Computed values

Crystal  Case  Method  Remark  Result
amorphous In-Zn oxide (In:Zn = 1:2)  Zn atom (with a share of the trapped electrons; neighbours O at 1.96, 2.02 and 2.06 Å; nearest metal Zn at 2.46 Å; 1.78 Å from the defect) at an O vacancy holding one H (charge -1; as H on metal; the missing O was bonded to 5 Zn; nearest metals Zn at 1.8 Å, Zn at 1.9 Å, Zn at 2.1 Å, Zn at 2.2 Å and Zn at 2.3 Å)  LAK on r²SCAN geometries  such values missed their lab check; a learned potential made the glass; it may ionize in a larger cell; metals trap two of the electrons, and in HSE06 such forms are almost never as stable as charge +1  C_Q (e²qQ/h) of ⁶⁷Zn -15.4 MHz; electric-field-gradient (EFG) asymmetry η 0.26
gallium zinc oxide (amorphous, 1 Ga per 5 Zn)  Zn atom (bonded to 4 O; to 5 O without the defect; 2.28 Å from the defect) at an O vacancy holding one H (charge -1; as H on metal; the missing O was bonded to 1 Ga and 3 Zn; nearest metals Ga at 1.7 Å, Zn at 1.8 Å, Zn at 2.3 Å, Zn at 2.6 Å and Zn at 3.1 Å)  HSE06 on r²SCAN geometries  such values missed their lab check; a learned potential made the glass; it may ionize in a larger cell; metals trap two of the electrons, and in HSE06 such forms are almost never as stable as charge +1  C_Q (e²qQ/h) of ⁶⁷Zn 23.2 MHz
indium zinc oxide (amorphous, 5 In per 1 Zn)  Zn atom (bonded to 4 O; 3.85 Å from the defect) at interstitial H (charge -1; as a hydroxyl; nearest metals Zn at 2.5 Å, In at 2.6 Å, In at 2.9 Å, In at 2.9 Å and In at 3.0 Å)  r2SCAN  such values missed their lab check; a learned potential made the glass; it may ionize in a larger cell; metals trap two of the electrons, and in HSE06 such forms are almost never as stable as charge +1; the sign means little, as η is near 1  C_Q (e²qQ/h) of ⁶⁷Zn -26.4 MHz; electric-field-gradient (EFG) asymmetry η 0.90
indium zinc oxide (amorphous, 2 In per 1 Zn)  Zn atom (bonded to 3 O and 1 H; to 4 O without the defect; 1.75 Å from the defect) at interstitial H (charge -1; as H on metal; nearest metals Zn at 1.6 Å, Zn at 1.8 Å, Zn at 2.9 Å, In at 2.9 Å and In at 3.1 Å)  LAK on r²SCAN geometries  such values missed their lab check; a learned potential made the glass; usually not the lowest form at this charge  C_Q (e²qQ/h) of ⁶⁷Zn -13.8 MHz
non-crystalline In–Ga–Zn oxide with [In]:[Ga]:[Zn] = 1:2:1  Zn atom (bonded to 4 O at 1.97 to 2.07 Å), pristine, quenched model 5  HSE06 on r²SCAN geometries  such values missed their lab check; a learned potential made the glass  C_Q (e²qQ/h) of ⁶⁷Zn 17.0 MHz
non-crystalline In–Ga–Zn oxide with [In]:[Ga]:[Zn] = 2:1:2  Zn atom (bonded to 4 O at 1.93 to 2.04 Å), pristine, quenched model 6  HSE06 on r²SCAN geometries  such values missed their lab check; a learned potential made the glass  C_Q (e²qQ/h) of ⁶⁷Zn 21.5 MHz
non-crystalline In–Ga–Zn oxide with [In]:[Ga]:[Zn] = 2:1:3  Zn atom (bonded to 4 O at 1.89 to 2.15 Å), pristine, quenched model 7  r2SCAN  such values missed their lab check; a learned potential made the glass  C_Q (e²qQ/h) of ⁶⁷Zn -25.5 MHz; electric-field-gradient (EFG) asymmetry η 0.62
amorphous In-Zn oxide (In:Zn = 1:5)  Zn atom (bonded to 4 O; 2.55 Å from the defect) at interstitial H (charge +1; as a hydroxyl; nearest metals Zn at 2.4 Å, Zn at 2.5 Å, Zn at 2.5 Å, Zn at 2.6 Å and Zn at 2.6 Å)  r2SCAN  such values missed their lab check; a learned potential made the glass; includes a lasting rearrangement of the glass  C_Q (e²qQ/h) of ⁶⁷Zn 26.7 MHz; electric-field-gradient (EFG) asymmetry η 0.04
amorphous InGaZnO4 of low density (4.75 g/cm³)  Zn atom (neighbours O at 1.90, 1.93 and 1.97 Å; H at 1.82 Å; nearest metal Zn at 2.80 Å; 1.82 Å from the defect) at an O vacancy holding two H (charge 0; as two H on metals; the missing O was bonded to 1 In and 3 Zn; nearest metals Zn at 1.8 Å, In at 1.9 Å, Zn at 2.0 Å, Zn at 3.2 Å and Zn at 3.2 Å)  r2SCAN  such values missed their lab check; a learned potential made the glass; includes a lasting rearrangement of the glass  C_Q (e²qQ/h) of ⁶⁷Zn 24.5 MHz; electric-field-gradient (EFG) asymmetry η 0.60
gallium zinc oxide (amorphous, 1 Ga per 1 Zn)  Zn atom (bonded to 4 O; 3.32 Å from the defect) at an O vacancy (charge 0; the missing O was bonded to 2 Ga and 1 Zn; nearest metals Ga at 1.2 Å, Ga at 1.7 Å, Zn at 2.7 Å, Ga at 3.1 Å and Zn at 3.3 Å)  r2SCAN  such values missed their lab check; a learned potential made the glass  C_Q (e²qQ/h) of ⁶⁷Zn 35.7 MHz; electric-field-gradient (EFG) asymmetry η 0.26
non-crystalline In–Ga–Zn oxide with [In]:[Ga]:[Zn] = 1:3:2  Zn atom (bonded to 4 O at 1.92 to 2.06 Å), pristine, quenched model 8  HSE06 on r²SCAN geometries  such values missed their lab check; a learned potential made the glass  C_Q (e²qQ/h) of ⁶⁷Zn -18.8 MHz
non-crystalline In–Ga–Zn oxide with [In]:[Ga]:[Zn] = 1:1:4  Zn atom (bonded to 4 O; 3.32 Å from the defect) at an O vacancy holding one H (charge -1; as H on metal; the missing O was bonded to 1 Ga and 2 Zn; nearest metals Ga at 1.6 Å, Zn at 1.7 Å, Zn at 2.3 Å, Zn at 3.1 Å and Zn at 3.2 Å)  r2SCAN  such values missed their lab check; a learned potential made the glass; metals trap two of the electrons, and in HSE06 such forms are almost never as stable as charge +1; the sign means little, as η is near 1  C_Q (e²qQ/h) of ⁶⁷Zn 11.4 MHz; electric-field-gradient (EFG) asymmetry η 0.90
indium zinc oxide (amorphous, 1 In per 3 Zn)  Zn atom (bonded to 4 O; 2.44 Å from the defect) at two interstitial H from a split H2 (charge 0; as one H on metal and a hydroxyl; the metals nearest to either H are Zn at 1.6 Å, Zn at 2.3 Å, Zn at 2.4 Å, Zn at 2.4 Å and Zn at 2.6 Å)  LAK on r²SCAN geometries  such values missed their lab check; a learned potential made the glass  C_Q (e²qQ/h) of ⁶⁷Zn -14.1 MHz
amorphous Ga-Zn oxide (Ga:Zn = 5:1)  Zn atom (bonded to 4 O; 3.69 Å from the defect) at an O vacancy (charge +2; the missing O was bonded to 2 Ga and 1 Zn; nearest metals Ga at 2.0 Å, Ga at 2.1 Å, Zn at 2.5 Å, Ga at 3.6 Å and Zn at 3.7 Å)  LAK on r²SCAN geometries  such values missed their lab check; a learned potential made the glass  C_Q (e²qQ/h) of ⁶⁷Zn 45.8 MHz
non-crystalline In–Ga–Zn oxide with [In]:[Ga]:[Zn] = 5:1:6  Zn atom (bonded to 4 O; to 5 O without the defect; 2.57 Å from the defect) at an O vacancy (charge 0; the missing O was bonded to 2 In and 2 Zn; nearest metals In at 1.8 Å, In at 1.9 Å, Zn at 2.0 Å, Zn at 2.6 Å and Ga at 3.7 Å)  r2SCAN  such values missed their lab check; a learned potential made the glass  C_Q (e²qQ/h) of ⁶⁷Zn 13.7 MHz; electric-field-gradient (EFG) asymmetry η 0.77
non-crystalline In–Ga–Zn oxide with [In]:[Ga]:[Zn] = 1:1:2  Zn atom (bonded to 4 O and 1 H; to 5 O without the defect; 1.77 Å from the defect) at interstitial H (charge -1; as H on metal; nearest metals Zn at 1.8 Å, Zn at 1.8 Å, Zn at 2.5 Å, Zn at 2.7 Å and In at 3.0 Å)  LAK on r²SCAN geometries  such values missed their lab check; a learned potential made the glass; usually not the lowest form at this charge  C_Q (e²qQ/h) of ⁶⁷Zn 18.3 MHz
indium zinc oxide (amorphous, 1 In per 1 Zn)  Zn atom (bonded to 4 O; 3.87 Å from the defect) at interstitial H (charge -1; as a hydroxyl; nearest metals In at 2.5 Å, In at 2.7 Å, In at 2.8 Å, In at 2.8 Å and In at 3.1 Å)  LAK on r²SCAN geometries  such values missed their lab check; a learned potential made the glass; it may ionize in a larger cell; metals trap two of the electrons, and in HSE06 such forms are almost never as stable as charge +1  C_Q (e²qQ/h) of ⁶⁷Zn -14.8 MHz
amorphous Ga-Zn oxide (Ga:Zn = 1:2)  Zn atom (bonded to 4 O; 3.89 Å from the defect) at an O vacancy (charge +2; the missing O was bonded to 1 Ga and 2 Zn; nearest metals Zn at 2.3 Å, Zn at 2.6 Å, Ga at 2.9 Å, Zn at 3.1 Å and Zn at 3.1 Å)  r2SCAN  such values missed their lab check; a learned potential made the glass  C_Q (e²qQ/h) of ⁶⁷Zn -24.1 MHz; electric-field-gradient (EFG) asymmetry η 0.41
non-crystalline In–Ga–Zn oxide with [In]:[Ga]:[Zn] = 2:3:1  Zn atom (bonded to 4 O at 1.88 to 2.31 Å), pristine, quenched model 5  HSE06 on r²SCAN geometries  such values missed their lab check; a learned potential made the glass  C_Q (e²qQ/h) of ⁶⁷Zn 38.1 MHz
non-crystalline In–Ga–Zn oxide with [In]:[Ga]:[Zn] = 10:1:1  Zn atom (bonded to 4 O; 3.92 Å from the defect) at an O vacancy with one H 2.5 Å away (charge -1; as H on metal; the missing O was bonded to 2 In and 1 Ga; the metals nearest to the vacant site are In at 1.4 Å, Ga at 1.6 Å, In at 2.2 Å, In at 3.2 Å and In at 3.5 Å)  HSE06 on r²SCAN geometries  such values missed their lab check; a learned potential made the glass; metals trap two of the electrons, and in HSE06 such forms are almost never as stable as charge +1  C_Q (e²qQ/h) of ⁶⁷Zn 16.7 MHz
gallium zinc oxide (amorphous, 2 Ga per 1 Zn)  Zn atom (bonded to 5 O; 2.87 Å from the defect) at interstitial H (charge -1; as a hydroxyl; nearest metals Zn at 2.3 Å, Ga at 2.4 Å, Ga at 2.5 Å, Ga at 2.7 Å and Ga at 2.8 Å)  LAK on r²SCAN geometries  such values missed their lab check; a learned potential made the glass; metals trap two of the electrons; includes a lasting rearrangement of the glass  C_Q (e²qQ/h) of ⁶⁷Zn 13.5 MHz
non-crystalline In–Ga–Zn oxide with [In]:[Ga]:[Zn] = 1:3:6  Zn atom (bonded to 4 O; 2.62 Å from the defect) at interstitial H (charge +1; as a hydroxyl; nearest metals Ga at 2.4 Å, Zn at 2.6 Å, Zn at 2.6 Å, Ga at 2.8 Å and Zn at 3.1 Å)  HSE06 on r²SCAN geometries  such values missed their lab check; a learned potential made the glass  C_Q (e²qQ/h) of ⁶⁷Zn 16.7 MHz
non-crystalline In–Ga–Zn oxide with [In]:[Ga]:[Zn] = 3:1:1  Zn atom (neighbours O at 1.93, 2.02 and 2.06 Å; H at 1.63 Å; nearest metal Zn at 3.20 Å; 1.63 Å from the defect) at an O vacancy holding one H (charge -1; as H on metal; the missing O was bonded to 2 In and 2 Zn; nearest metals Zn at 1.7 Å, In at 1.9 Å, Zn at 2.2 Å, In at 2.4 Å and Zn at 3.3 Å)  HSE06 on r²SCAN geometries  such values missed their lab check; a learned potential made the glass; it may ionize in a larger cell; metals trap two of the electrons, and in HSE06 such forms are almost never as stable as charge +1  C_Q (e²qQ/h) of ⁶⁷Zn -20.6 MHz; electric-field-gradient (EFG) asymmetry η 0.34
non-crystalline In–Ga–Zn oxide with [In]:[Ga]:[Zn] = 1:4:1  Zn atom (neighbours O at 1.88, 2.03, 2.03 and 2.15 Å; nearest metal Ga at 2.82 Å; 2.36 Å from the defect) at an O vacancy (charge +2; the missing O was bonded to 1 Ga and 2 Zn; nearest metals Ga at 2.2 Å, Zn at 2.4 Å, Zn at 2.6 Å, Ga at 3.2 Å and Ga at 3.5 Å)  HSE06 on r²SCAN geometries  such values missed their lab check; a learned potential made the glass; includes a lasting rearrangement of the glass  C_Q (e²qQ/h) of ⁶⁷Zn 50.6 MHz; electric-field-gradient (EFG) asymmetry η 0.42
non-crystalline In–Ga–Zn oxide with [In]:[Ga]:[Zn] = 3:2:1  Zn atom (bonded to 5 O at 1.92 to 2.37 Å), pristine, quenched model 8  HSE06 on r²SCAN geometries  such values missed their lab check; a learned potential made the glass  C_Q (e²qQ/h) of ⁶⁷Zn 14.4 MHz
non-crystalline In–Ga–Zn oxide with [In]:[Ga]:[Zn] = 2:1:1  Zn atom (bonded to 4 O; 2.65 Å from the defect) at an O vacancy with one H 3.1 Å away (charge -1; as H on metal; the missing O was bonded to 1 Ga and 2 Zn; the metals nearest to the vacant site are Zn at 1.6 Å, Ga at 1.6 Å, Zn at 2.2 Å, Zn at 2.6 Å and In at 3.3 Å)  HSE06 on r²SCAN geometries  such values missed their lab check; a learned potential made the glass; the structure isn't a minimum in HSE06; it may ionize in a larger cell; metals trap two of the electrons, and in HSE06 such forms are almost never as stable as charge +1  C_Q (e²qQ/h) of ⁶⁷Zn 40.4 MHz